DFT results

cubic La2O3 [Ia-3], Si_O center by HSE06 hybrid DFT (remark: r2SCAN misplaces the host's 4f levels; a charge may not be stable; the host's gap may be too narrow) => transition level ε(5+/4+) measured from the VBM 3.08 eV, transition level ε(5+/4+) measured down from the CBM 1.86 eV, transition level ε(4+/3+) measured from the VBM 3.25 eV, transition level ε(4+/3+) measured down from the CBM 1.69 eV
alpha-quartz SiO2 [P3_221], Zr_Si–V_O complex, net spin 0 μB at charge +2 and 1 μB at charge +1, in a metastable form at charge +2 by HISS (remark: one charge is never the lowest (negative U); this method missed its lab check) => transition level ε(2+/+) measured from the VBM 3.98 eV, transition level ε(2+/+) measured down from the CBM 4.99 eV
rhombohedral LaAlO3 [R-3c], Cu_i center by DD-RSH-CAM (remark: a lower state may be missing; less sure for a partly filled d or f shell; r2SCAN misplaces the host's 4f levels; the host's gap may be too wide; a less sure level; this method missed its lab check) => transition level ε(+/0) measured from the VBM 5.86 eV, transition level ε(+/0) measured down from the CBM 0.56 eV
zircon (ZrSiO4), Ce_Si center by DD-RSH-CAM (remark: less sure for a partly filled d or f shell; a charge may not be stable; not checked against measurements) => transition level ε(+/0) measured from the VBM 2.22 eV, transition level ε(+/0) measured down from the CBM 5.78 eV, transition level ε(0/-) measured from the VBM 5.52 eV, transition level ε(0/-) measured down from the CBM 2.48 eV
adsorbed Sb atom (Sb_ad) on free-standing monolayer 1T-ZrS2 by rev-vdW-DF2 (remark: such values missed their lab check) => transition level ε(2+/+) measured from the VBM 0.29 eV, transition level ε(2+/+) measured down from the CBM 0.85 eV, vacuum-referenced (+2/+1) charge transition level -6.31 eV, transition level ε(+/0) measured from the VBM 1.02 eV, transition level ε(+/0) measured down from the CBM 0.11 eV, vacuum-referenced (+1/0) charge transition level -5.57 eV
an extra Ru atom in hydrogenated amorphous silicon carbonitride (SiCN:H) with 21% H, mean over cells' lowest sites by DD-PBE0 on r²SCAN geometries (remark: not checked against measurements; the glass is a bond-switching model; charge or spin leaves the guest in some cells; an electronic state is unsure; the guest binds to a flaw of the glass in some cells) => transition level ε(+/0) measured from the VBM 1.15 eV
4H-SiC [P63mc], B on Si's site next to S on C's site, in its lowest form at each charge by HSE06 hybrid DFT (remark: its two charges lie on unlike sites or axes; not checked against measurements) => transition level ε(+/0) measured from the VBM 2.97 eV, pressure coefficient of the (+1/0) transition level relative to the valence band maximum 5 meV/GPa, pressure coefficient of the (+1/0) transition level relative to the conduction band, as depth below the CBM -3 meV/GPa
α-Al2O3 [R-3c], Ga_Al–N_O complex, in its lowest form at each charge by HSE06 hybrid DFT (remark: the spin is unsure; not checked against measurements) => transition level ε(+/0) measured from the VBM 1.31 eV, pressure coefficient of the (+1/0) transition level relative to the valence band maximum -7 meV/GPa, pressure coefficient of the (+1/0) transition level relative to the conduction band, as depth below the CBM 59 meV/GPa
interstitial Ir in amorphous Ta3N5, mean over cells' lowest sites by PBEsol on r²SCAN geometries (remark: not checked against measurements; a learned potential made the glass; charge or spin leaves the guest in some cells; this method may prefer other sites; a charge between them is left out, as it didn't stay on the guest) => transition level ε(+/-) measured from the VBM 1.20 eV
GaN, Be_Ga–V_N complex, net spin 1 μB at charge +1 and 0 μB at charge 0 by HISS (remark: one charge is never the lowest (negative U); this method missed its lab check) => transition level ε(+/0) measured from the VBM 1.37 eV, transition level ε(+/0) measured down from the CBM 2.69 eV
beta-Ga2O3 [C2/m], Os_Ga center, on the Ga site with 6 O neighbours at a mean 2.00 Å, net spin 3 μB at charge +2 and 2 μB at charge +1 by DD-r²SCAN => transition level ε(2+/+) measured from the VBM 2.51 eV, transition level ε(2+/+) measured down from the CBM 3.03 eV